DFT results

1. LiHgAs in #70: r2SCAN with spin–orbit coupling valence-band spin-splitting energy 0.00 meV, linear-in-k valence-band spin-splitting parameter 0.00 eV Å, spin splitting Δ$_{CB}$ 0.00 meV, conduction-band spin-splitting coefficient α 0.00 eV Å
2. FrAs4O6Br in P6/mmm: r2SCAN with spin–orbit coupling valence-band spin-splitting energy 0.00 meV, linear-in-k valence-band spin-splitting parameter 0.00 eV Å, spin splitting Δ$_{CB}$ 0.00 meV, conduction-band spin-splitting coefficient α 0.00 eV Å
3. Bi$_{2}$Sn$_{2}$O$_{7}$ in #9: r2SCAN with spin–orbit coupling valence-band spin-splitting energy 2 meV, spin splitting Δ$_{CB}$ 8 meV, conduction-band spin-splitting coefficient α 0.20 eV Å
4. Sr$_{2}$PbI$_{6}$ in #12: r2SCAN with spin–orbit coupling valence-band spin-splitting energy 0.00 meV, linear-in-k valence-band spin-splitting parameter 0.00 eV Å, spin splitting Δ$_{CB}$ 0.00 meV, conduction-band spin-splitting coefficient α 0.00 eV Å
5. RbCu$_{2}$Sc$_{3}$Te$_{6}$ in #12: r2SCAN with spin–orbit coupling valence-band spin-splitting energy 0.00 meV, linear-in-k valence-band spin-splitting parameter 0.00 eV Å, spin splitting Δ$_{CB}$ 0.00 meV, conduction-band spin-splitting coefficient α 0.00 eV Å
6. C12H19NO6 in P21: r2SCAN with spin–orbit coupling valence-band spin-splitting energy 0.00 meV, spin splitting Δ$_{CB}$ 0.00 meV
7. Ruddlesden–Popper LiLaTiO$_{4}$: r2SCAN with spin–orbit coupling valence-band spin-splitting energy 0.00 meV, linear-in-k valence-band spin-splitting parameter 0.00 eV Å, spin splitting Δ$_{CB}$ 0.00 meV, conduction-band spin-splitting coefficient α 0.00 eV Å
8. CaCeN$_{2}$ in #141: r2SCAN with spin–orbit coupling valence-band spin-splitting energy 0.00 meV, linear-in-k valence-band spin-splitting parameter 0.00 eV Å, spin splitting Δ$_{CB}$ 0.00 meV, conduction-band spin-splitting coefficient α 0.00 eV Å
9. Na$_{6}$Mo$_{10}$O$_{33}$ in #2: r2SCAN with spin–orbit coupling valence-band spin-splitting energy 0.00 meV, linear-in-k valence-band spin-splitting parameter 0.00 eV Å, spin splitting Δ$_{CB}$ 0.00 meV, conduction-band spin-splitting coefficient α 0.00 eV Å
10. HgTcO$_{4}$F in #12: r2SCAN with spin–orbit coupling valence-band spin-splitting energy 0.00 meV, linear-in-k valence-band spin-splitting parameter 0.00 eV Å, spin splitting Δ$_{CB}$ 0.00 meV, conduction-band spin-splitting coefficient α 0.00 eV Å
11. C$_{8}$H$_{14}$N$_{4}$O$_{4}$ in #2: r2SCAN with spin–orbit coupling valence-band spin-splitting energy 0.00 meV, linear-in-k valence-band spin-splitting parameter 0.00 eV Å, spin splitting Δ$_{CB}$ 0.00 meV, conduction-band spin-splitting coefficient α 0.00 eV Å
12. La2SiCl2 in P-3m1: r2SCAN with spin–orbit coupling valence-band spin-splitting energy 0.00 meV, linear-in-k valence-band spin-splitting parameter 0.00 eV Å, spin splitting Δ$_{CB}$ 0.00 meV, conduction-band spin-splitting coefficient α 0.00 eV Å
13. Ba$_{4}$Pt$_{3}$O$_{9}$ in #1: r2SCAN with spin–orbit coupling valence-band spin-splitting energy 20 meV, linear-in-k valence-band spin-splitting parameter 0.17 eV Å, spin splitting Δ$_{CB}$ 0.00 meV
14. C$_{10}$H$_{18}$I$_{2}$O$_{4}$Sn in #15: r2SCAN with spin–orbit coupling valence-band spin-splitting energy 0.00 meV, linear-in-k valence-band spin-splitting parameter 0.00 eV Å, spin splitting Δ$_{CB}$ 0.00 meV, conduction-band spin-splitting coefficient α 0.00 eV Å
15. Cs$_{2}$NbSBr$_{5}$ in #107: r2SCAN with spin–orbit coupling valence-band spin-splitting energy 0.00 meV, spin splitting Δ$_{CB}$ 0.00 meV
16. Li2HgGeO4 in I-42m: r2SCAN with spin–orbit coupling valence-band spin-splitting energy 50 meV, spin splitting Δ$_{CB}$ 0.00 meV, conduction-band spin-splitting coefficient α 0.07 eV Å